Calculated properties

compound, theory, remark, result
amorphous silicon calcium oxynitride (Si0.52Ca0.48O0.874N0.431), r²SCAN+rVV10, a learned potential made the glass, density 2.871 g/cm³; Young's modulus 92.7 GPa; mean coordination of the cations 4.94; mean bond length 2.106 Å; formation energy -2.56 eV/atom
amorphous Ge0.42Sb0.24Se0.23Te0.11, r²SCAN with HSE06's shift, a learned potential made the glass, refractive index at 1550 nm 4.442
amorphous Te0.37Si0.27Ge0.25P0.11, r²SCAN, a learned potential made the glass, static dielectric constant 22.3
amorphous Hf0.7Sr0.3Ox, r²SCAN with HSE06's shift, a learned potential made the glass, theoretical Tauc gap 5.54 eV; refractive index at 633 nm 1.965
amorphous Hf40Ti31Y16Si13 oxide, r²SCAN+rVV10, a learned potential made the glass, density 6.268 g/cm³; Young's modulus 122 GPa; mean coordination of the cations 5.88; mean bond length 2.055 Å; formation energy -3.52 eV/atom
amorphous Si0.53B0.29Ti0.18Ox, r²SCAN+rVV10, a learned potential made the glass, density 2.280 g/cm³; Young's modulus 47.1 GPa; mean coordination of the cations 3.80; mean bond length 1.607 Å; formation energy -2.89 eV/atom
amorphous silicon zirconium oxynitride (Si0.93Zr0.07O0.898N0.735), r²SCAN, a learned potential made the glass, static dielectric constant 7.08
amorphous Te0.76Si0.13Sb0.11, a learned potential, -, density 5.271 g/cm³; number density 27.84 atoms/nm³; mean coordination 2.631
amorphous La0.56Nb0.36Hf0.08Ox, r²SCAN with HSE06's shift, a learned potential made the glass, theoretical Tauc gap 4.74 eV; refractive index at 633 nm 2.096
amorphous zirconium silicon oxynitride (Zr0.72Si0.28O1.172N0.552), r²SCAN with HSE06's shift, a learned potential made the glass, theoretical Tauc gap 3.63 eV; refractive index at 633 nm 2.240
amorphous Zr68La32 oxide, r²SCAN, a learned potential made the glass, static dielectric constant 24.1
amorphous Ti0.66Hf0.28La0.06Ox, r²SCAN with HSE06's shift, a learned potential made the glass, theoretical Tauc gap 4.17 eV; refractive index at 633 nm 2.268